First-principles data

* magnesium metagermanate (R3c, #161): r2SCAN density 5.09 g/cm³, energy above competing phases 79 meV/atom, cohesive energy 5.09 eV/atom; vs experiment: MgGeO3 (ilmenite, R-3): density = 4.97 g/cm³
* AgZn3ScSe5 (C2221): r2SCAN+rVV10 formation energy -0.92 eV/atom
* silver aluminate (P42/mcm, #132): r2SCAN net magnetic moment 0.00 μB/atom
* AsCrFMn (Pmmn, #59): r2SCAN+rVV10 density 5.81 g/cm³, energy above competing phases 201 meV/atom, cohesive energy 3.90 eV/atom, states at Fermi level 0.29 per eV per atom